DFT results

Within r²SCAN+rVV10 on rescaled rev-vdW-DF2 geometries, outward diffusion of F at the Al-terminated γ-TiAl(110) surface (indices of the four-atom cell, the most weakly bound atom of an adsorbed layer of 10.2 F atoms/nm² (7 per cell), with the others left on the surface, from its most stable site 2.15 to 5 Å deep to that up to 2.15 Å deep) (remark: not checked against measurements; the slab may have a lower magnetic state; a whole plane shifted sideways, so it may depend on the slab's size; not the effective barrier, as the route passes a lower minimum that would trap the atom) is found to have a saddle-point energy relative to the initial site, ZPE not included of 0.42 eV. F diffusing outward at the hexagonal MoSi2(10-11) surface with Si termination (4 F adatoms per cell (5.6 per nm²), the least tightly bound one going from its lowest-energy absorbed state 2.15–4.3 Å deep to the lowest-energy one up to 2.15 Å deep, the rest staying on the surface) was studied in r²SCAN+rVV10 on rescaled rev-vdW-DF2 geometries (remark: not checked against measurements; metastable, as a structure with a displaced host atom lies lower; the saddle leads to a state with a displaced host atom; not the effective barrier, as the route passes a lower minimum that would trap the atom), where its saddle-point energy relative to the initial site, ZPE not included equals 0.20 eV. Within r²SCAN+rVV10 on rescaled rev-vdW-DF2 geometries, fluorine outdiffusion at the copper (111) surface (2.0 × 10¹⁴ F atoms/cm², migration from the most favorable site 2.15–4.3 Å deep to the most favorable one no deeper than 2.15 Å) (remark: not checked against measurements; a lower minimum on the inner side makes the barrier from there higher; the saddle leads to a state with a displaced host atom; not the effective barrier, as the route passes a lower minimum that would trap the atom) is found to have a saddle-point energy relative to the initial site, ZPE not included of 0.18 eV. P diffusion away from the bulk at the Si-terminated CoSi2(111) surface (2.0 × 10¹⁴ P atoms/cm², migration from the most favorable site 2.58–5.16 Å deep to the most favorable one no deeper than 2.58 Å) was studied in rev-vdW-DF2 (remark: not checked against measurements; the thin clean slab is slightly more stable with its upper planes slid; metastable, as a structure with a displaced host atom lies over 1 eV lower; a whole plane shifted sideways, so it may depend on the slab's size; the saddle leads to a state with a displaced host atom; not the effective barrier, as the route passes a lower minimum that would trap the atom), where its saddle-point energy relative to the initial site, ZPE not included equals 0.54 eV. Within RPBE on rescaled rev-vdW-DF2 geometries, outward diffusion of fluorine at the ε-TaN(10-11) surface with N termination (θ_F = 1.2 nm⁻², IS: lowest subsurface minimum at depth ≤ 2.15 Å, FS: lowest on-surface minimum) (remark: not checked against measurements; metastable, as a structure with a displaced host atom lies lower; the saddle leads to a state with a displaced host atom; not the effective barrier, as the route passes a lower minimum that would trap the atom) is found to have a saddle-point energy relative to the initial site, ZPE not included of 0.60 eV. inward hopping of F at the Al termination of Al3Ti(110) (F coverage 5.7 nm⁻² (4 per cell), least strongly bound atom, lowest-energy subsurface site at depth ≤ 2.15 Å → lowest-energy site at depth 2.15–5 Å, others stay on the surface) was studied in RPBE on rescaled rev-vdW-DF2 geometries (remark: not checked against measurements; not the effective barrier, as the route passes a lower minimum that would trap the atom), where its saddle-point energy relative to the initial site, ZPE not included equals 0.79 eV. Within RPBE on rescaled rev-vdW-DF2 geometries, nitrogen ingress at the Ni/Si-terminated (010) face of NiSi (cell axes with b < a < c, weakest-bound atom of 10.4 N/nm² adsorbed (6 per cell), the other adatoms kept on the surface, from the most stable site within the top 2.15 Å to the most stable site 2.15–4.3 Å below the surface) (remark: not checked against measurements; a host atom moved far off its site; metastable, as a structure with a displaced host atom lies lower; a whole plane shifted sideways, so it may depend on the slab's size; not the effective barrier, as the route passes a lower minimum that would trap the atom) is found to have a saddle-point energy relative to the initial site, ZPE not included of 1.54 eV. Within BEEF-vdW on rescaled rev-vdW-DF2 geometries, hydrogen outdiffusion at the tungsten (110) surface (H coverage 15.8 atoms/nm² (9 per cell), most weakly bound atom moving from its most stable subsurface site (depth ≤ 2.15 Å) to its most stable surface site, the rest staying adsorbed) (remark: not checked against measurements; metastable, as a structure with another adatom moved lies lower; the saddle leads to a state with another adatom moved; not the effective barrier, as the route passes a lower minimum that would trap the atom) is found to have a saddle-point energy relative to the initial site, ZPE not included of 0.10 eV. inward diffusion of O at the Si-terminated (021) face of the C49 phase of TiSi2 (axes a < c < b, the most weakly bound atom of an adsorbed layer of 9.8 O atoms/nm² (8 per cell), with the others left on the surface, from its most stable site on the surface to that up to 2.37 Å deep) was studied in RPBE on rescaled rev-vdW-DF2 geometries (remark: not checked against measurements; the real surface would probably be partly covered by its own adatoms; the layer reconstructs the surface, and other reconstructions may be lower; the highest saddle may be that of a move along the surface; not the effective barrier, as the route passes a lower minimum that would trap the atom), where its saddle-point energy relative to the initial site, ZPE not included equals 1.11 eV. inward diffusion of O at the TiN(100) surface (O coverage 5.6 nm⁻² (4 per cell), least strongly bound atom, lowest-energy subsurface site at depth ≤ 2.15 Å → lowest-energy site at depth 2.15–4.3 Å, others stay on the surface) was studied in r²SCAN+rVV10 on rescaled rev-vdW-DF2 geometries (remark: not checked against measurements; a host atom moved far off its site; the saddle leads to a state with a displaced host atom; not the effective barrier, as the route passes a lower minimum that would trap the atom), where its saddle-point energy relative to the initial site, ZPE not included equals 2.37 eV.